DFT results

PBEsol gives a neutral O vacancy (next to 1 Ge and 2 Hf) in HfGeO4 (Cmmm) (24-atom cell, from the pure elements) a formation enthalpy of 5.26 eV. PET-OMat-S (machine-learned potential) predicts that neutral Ti on the Ga site in Ti2Ga (I4/mmm) (27-atom cell, Ga-rich) has a formation enthalpy of 1.80 eV.